Calculated properties

Task: estimate the DFT (r2SCAN) result for orthorhombic Rh<sub>5</sub>V [Cmmm].
Answer: volume 13.5 Å³/atom